Formula & Case & Functional & Remark & Shortest bond from adsorbate O to surface Zr [Å] & Shortest bond from adsorbate Si to surface O [Å] & Shortest O-H···O hydrogen bond length, from surface H to acceptor O [Å] & Largest Δd(Si-O) on adsorption [Å] & Largest Δd(C-O) on adsorption [Å] \\
\hline
Si(OEt)4 adsorbed on hydroxylated monoclinic ZrO2(-111), with 4.5 bridging OH per nm² & coverage 0.75 per nm², intact & r2SCAN+rVV10 & a bond of the surface opens & 2.30 & 1.74 & 1.96 & 0.156 & 0.022 \\